Simulation summary

1. dissociation of adsorbed Al(CH3CH(CH2)CH3)2F into adsorbed Al(CH3CH(CH2)CH3)F and CH3CH(CH2)CH3 on Al-terminated NiAl(100): r2SCAN+rVV10//rev-vdW-DF2 (remark: this method puts whole depositions too far uphill) ΔE of reaction with adsorbates at infinite separation -0.40 eV
2. amorphous Si3N4 slab bearing 4.3 NH2 and 4.3 NH per square nanometer of surface, etch step (*N)SiF3 + HCl(g) → *NH + SiClF3(g) (HCl breaking the last Si-N back bond; once the site has reacted with 2 HF; the site also has a dative bond to *NH2), attack on the 1.73 Å bond of Si, initially 1.61, 1.61 and 1.63 Å from its three F neighbours and 1.73 and 2.15 Å from its two N neighbours, 1.16 nm² slab cell: r2SCAN+rVV10 (remark: not checked against measurements; its edge-sharing tetrahedra may be unusually reactive; one patch of a glass that a learned potential made; one site of one small amorphous model; the surface is metastable, as it has a lower form) energy of reaction for infinitely separated reactants and products 0.06 eV
3. reaction Co(Me-amd)2* → Co(Me-amd)* + Me-amd* on Co/Si-terminated CoSi2(110), Me-amd: N,N'-dimethylacetamidinate: optB88-vdW//rev-vdW-DF2 (remark: this method puts whole depositions too far uphill) ΔE of reaction with adsorbates at infinite separation -2.38 eV
4. hydroxylated β-Ga2O3(010), with 5.8 terminal OH and 5.8 bridging OH per nm², reaction O-GaMe2* + O → O-GaOMe* + Me (ligand's substitution by a radical; following O-H* + GaMe3 → O-GaMe2* + CH4; the grafted Ga is bonded to one O and one OH of the surface), 1.37 nm² cell: rev-vdW-DF2//r2SCAN+rVV10 (remark: not checked against measurements; its electronic state is in doubt) ΔE_rxn from the separated reactants to the adsorbed products, prior to desorption -2.04 eV, E_des of the gaseous product 0.22 eV
5. hydroxylated m-HfO2(001) (7.6 bridging OH nm⁻²), reaction O-H* + (O)2Zr(NMe2)2* → (O)3Zr(NMe2)* + HNMe2 (later ligand exchange; following O-H* + Zr(NMe2)4 → O-Zr(NMe2)3* + HNMe2 and then O-H* + O-Zr(NMe2)3* → (O)2Zr(NMe2)2* + HNMe2; the grafted Zr is bonded to three O of the surface), lateral cell size 1.06 nm²: r2SCAN+rVV10 (remark: not checked against measurements; may be largely strain) ΔE_rxn (to separated products) 0.87 eV, ΔE_r to the adsorbed state, before desorption -0.33 eV, desorption energy E_des of the gaseous product 1.20 eV
6. reaction Ru(Me-amd)2* → Ru(Me-amd)* + Me-amd* on Al/Ru-terminated RuAl(110), Me-amd: N,N'-dimethylacetamidinate: rev-vdW-DF2 (remark: this method puts whole depositions too far uphill) ΔE of reaction with adsorbates at infinite separation 0.59 eV
7. F-terminated wurtzite ZnO(10-10) with 11.9 F/nm², ligand transfer F* + CH3COCl → Cl* + CH3COF, which hands Cl to a top Zn atom (originally bonded to 4 F and 1 O), A = 1.34 nm² per surface cell: rev-vdW-DF2//r2SCAN+rVV10 (remark: not checked against measurements; the surface is metastable, as it has a lower form) reaction energy at infinite separation of both reactants and products -0.64 eV, ΔE_rxn (separated reactants → adsorbed products, before desorption) -0.87 eV, desorption energy (E_des) of the gas-phase product 0.24 eV
8. the reaction CH3CH2CH2C* → CH3CH2CHC* + H* on Rh(100): rev-vdW-DF2 (remark: not checked against measurements) ΔE of reaction with adsorbates at infinite separation 0.00 eV